Simulation summary

* SiH3SiH2 adsorbed on (112)-oriented, Si-terminated tetragonal MoSi2 after prior adsorption of 8.1 Cl atoms/nm², 1.24 nm² cell: rev-vdW-DF2 (remark: the surface itself rearranges; the layer rearranges into a higher form than its reference, and a lower one may exist; the layer has a lower arrangement that the search missed; may include a further rebuilding of the surface) shortest Si(adsorbate)–Si(surface) bond length 2.37 Å, maximum Si-H bond length within the adsorbate 1.50 Å, intramolecular Si–Si bond length of the adsorbed species 2.35 Å
* SiH3SiH2SiH2 adsorbed on Co/Si-terminated CoSi2(110): rev-vdW-DF2 (remark: a bond is so stretched that an adsorbate may be little more than its pieces; some starts fell apart, so it may be short-lived) shortest Si(adsorbate)–Si(surface) bond length 2.34 Å, shortest interfacial Si–Co bond, adsorbate Si to surface Co 2.35 Å, shortest interfacial H–Co bond, adsorbate H to surface Co 1.53 Å, maximum Si-H bond length within the adsorbate 1.89 Å, longest silicon-silicon bond length in the adsorbate 2.47 Å
* SiH3 adsorbate on a C54-type TiSi2(111) slab with Si termination and 1.7 preadsorbed C6H6 per nm², 1.82 nm² cell: rev-vdW-DF2 shortest Si(adsorbate)–Si(surface) bond length 2.29 Å, shortest interfacial Si–Ti bond, adsorbate Si to surface Ti 2.85 Å, shortest interfacial H–Ti bond, adsorbate H to surface Ti 1.98 Å, maximum Si-H bond length within the adsorbate 1.57 Å
* SiH2I adsorbed on Si-terminated PtSi(011) (axes b < a < c) precovered with 4.4 PF3 per nm², 1.58 nm² cell: rev-vdW-DF2 (remark: the surface itself rearranges; the layer rearranges into a higher form than its reference, and a lower one may exist; an adsorbed state may be short-lived; the layer has a lower arrangement that the search missed; the search may have missed a lower arrangement of the layer) shortest Si(adsorbate)–Si(surface) bond length 2.35 Å, maximum Si-H bond length within the adsorbate 1.49 Å, r(Si–I) within the adsorbate 2.48 Å